Simulation summary

[r2SCAN+rVV10 on rescaled r2SCAN geometries] niobium disilicide (NbSi₂) in P6₂22, #180, phosphorus trapped by the niobium vacancy, 4 Nb and 9 Si around the P atom, Si of the host moved out of lattice position (remark: not checked against measurements): binding energy E_b between the vacancy and the P interstitial (zero-point vibrations omitted, positive if binding is favourable) = 2.41 eV, zero-point-corrected vacancy binding energy E_bind of interstitial P (ZPE from r2SCAN, positive when binding is favorable) = 2.43 eV